compound, space group, system, theory, remark, result, lab value
CaLaPt4Sn2, P-6m2, -, r2SCAN, -, a-axis lattice constant 4.572 Å; cell length c 9.396 Å, -
Ba2Pd6SnSb, C2/m, -, r2SCAN, -, a-axis lattice constant 12.92 Å; lattice parameter b 5.769 Å; cell length c 8.763 Å, -
FrLuS2, "P63/mmc, No. 194", -, PBEsol, -, a-axis lattice constant 3.969 Å; cell length c 16.08 Å, -
Y2ScTe2, P4/mbm, -, r2SCAN, -, a-axis lattice constant 8.115 Å; cell length c 4.036 Å; ρ 5.972 g cm⁻³; average distance from each atom to its closest neighbor 3.040 Å; shortest interatomic distance 3.028 Å, -
PdSe2, "Pa-3, No. 205", -, r2SCAN, -, a-axis lattice constant 6.237 Å; ρ 7.236 g cm⁻³; average distance from each atom to its closest neighbor 2.468 Å; shortest interatomic distance 2.393 Å, "PdSe2 (distorted pyrite-type orthorhombic, Pbca): density 6.77 g/cm³"
Pd3Au7, "C2/m, No. 12", -, r2SCAN, -, a-axis lattice constant 14.58 Å; lattice parameter b 4.080 Å; cell length c 5.732 Å, -
InSn, "P-6m2, No. 187", "gallium incorporated on the indium sublattice, 1 out of 18", r2SCAN, "doubtful: the k-mesh, or the interpolation on it, may be too coarse", a-axis lattice constant 3.254 Å; cell length c 5.792 Å, -
LaAg6Al6, C2/m, -, r2SCAN, -, a-axis lattice constant 10.86 Å; lattice parameter b 9.175 Å; cell length c 5.359 Å, -